In6PSb3As2 (space group #5) by PET-MAD-S 1.6 (machine-learned potential) => volume 31.0 Å³/atom